{"formula": "Fe", "case": "(111) film, about 8 Å thick, with Mn for the outermost Fe", "xc": "PBEsol", "remark": "doubtful", "average nearest-neighbor distance [Å]": 2.320, "thickness d from the bottommost to the topmost atom [Å]": 5.800, "distance from a substituted site to the nearest host atom in the film [Å]": 2.320}
{"formula": "Ni3Sb(100)", "sg": "Pmmn", "case": "4.3 Å thick", "xc": "PBE", "average nearest-neighbor distance [Å]": 2.530, "z_max − z_min of the slab's atomic positions [Å]": 2.526, "shortest interatomic distance d_min [Å]": 2.493}
{"formula": "ordered Al0.5Ga0.5As(11-20)", "sg": "P3m1", "case": "8.0 Å thick", "xc": "PBEsol", "average nearest-neighbor distance [Å]": 2.434, "z_max − z_min of the slab's atomic positions [Å]": 6.480, "shortest interatomic distance d_min [Å]": 2.412}
{"formula": "hcp Ag(0001)", "case": "14.4 Å thick", "xc": "PBE", "average nearest-neighbor distance [Å]": 2.923, "z_max − z_min of the slab's atomic positions [Å]": 11.90, "shortest interatomic distance d_min [Å]": 2.922}
{"formula": "VSe2", "sg": "P-3m1", "case": "freestanding sheet, thickness of 2 layers", "xc": "PBE+D3(BJ)", "average nearest-neighbor distance [Å]": 2.473, "thickness d from the bottommost to the topmost atom [Å]": 9.190, "average layer spacing d_avg [Å]": 6.011}
{"formula": "MnPdTe2(10-10)", "sg": "P-3m1", "case": "14.3 Å thick", "xc": "PBEsol", "average nearest-neighbor distance [Å]": 2.743, "z_max − z_min of the slab's atomic positions [Å]": 13.10, "shortest interatomic distance d_min [Å]": 2.716}
{"formula": "CoSi2", "case": "(110) film, about 9 Å thick, with Mo for the outermost Si", "xc": "PBEsol", "average nearest-neighbor distance [Å]": 2.301, "thickness d from the bottommost to the topmost atom [Å]": 8.064, "distance from a substituted site to the nearest host atom in the film [Å]": 2.403}
{"formula": "Ni2SSe", "sg": "P-6m2", "case": "(11-20) surface, 7.1 Å film", "xc": "PBE", "average nearest-neighbor distance [Å]": 2.255, "z_max − z_min of the slab's atomic positions [Å]": 7.634, "shortest interatomic distance d_min [Å]": 2.210}
{"formula": "TaWMo(110)", "sg": "Fmm2", "case": "3.9 Å thick", "xc": "PBE", "average nearest-neighbor distance [Å]": 2.519, "z_max − z_min of the slab's atomic positions [Å]": 2.448, "shortest interatomic distance d_min [Å]": 2.307}
{"formula": "trigonal Y2O2S(11-20)", "case": "3.8 Å thick", "xc": "PBE", "average nearest-neighbor distance [Å]": 2.230, "z_max − z_min of the slab's atomic positions [Å]": 2.103, "shortest interatomic distance d_min [Å]": 2.095}
{"formula": "ordered Zr0.5Ti0.5Si(010)", "sg": "Pmc2_1", "case": "10.3 Å thick", "xc": "PBEsol", "average nearest-neighbor distance [Å]": 2.505, "z_max − z_min of the slab's atomic positions [Å]": 9.243, "shortest interatomic distance d_min [Å]": 2.371}
{"formula": "AuPdSn2", "case": "film, in (11-20) orientation,, ca. 8 Å thick, outermost tin exchanged for lead", "xc": "PBE", "average nearest-neighbor distance [Å]": 2.770, "thickness d from the bottommost to the topmost atom [Å]": 6.724, "distance from a substituted site to the nearest host atom in the film [Å]": 2.900}
{"formula": "C49-TiSi2(001)", "case": "7.2 Å thick", "xc": "PBE", "average nearest-neighbor distance [Å]": 2.470, "z_max − z_min of the slab's atomic positions [Å]": 5.587, "shortest interatomic distance d_min [Å]": 2.380}
{"formula": "ScGe(001)", "sg": "Cmcm", "case": "11.2 Å thick", "xc": "PBEsol", "average nearest-neighbor distance [Å]": 2.649, "z_max − z_min of the slab's atomic positions [Å]": 9.690, "shortest interatomic distance d_min [Å]": 2.516}
{"formula": "FeCoB2", "sg": "Pmn21", "case": "(100) surface, 9.0 Å film", "xc": "PBE", "average nearest-neighbor distance [Å]": 1.933, "z_max − z_min of the slab's atomic positions [Å]": 7.404, "shortest interatomic distance d_min [Å]": 1.784}
{"formula": "Ti4Al2CN(10-10)", "sg": "P-3m1", "case": "13.0 Å thick", "xc": "PBEsol", "average nearest-neighbor distance [Å]": 2.232, "z_max − z_min of the slab's atomic positions [Å]": 11.81, "shortest interatomic distance d_min [Å]": 2.001}